First-principles data

Within HSE06 + SOC, CB electrons in paradamite (Zn2(AsO4)(OH)) is found to have an absolute Seebeck coefficient S(T = 300 K) at doping level N = 1e+18 cm⁻³ of -366 μV K⁻¹, an absolute Seebeck coefficient S(T = 300 K) at doping level N = 1e+19 cm⁻³ of -179 μV K⁻¹ and an absolute Seebeck coefficient S(T = 300 K) at doping level N = 1e+20 cm⁻³ of -52 μV K⁻¹.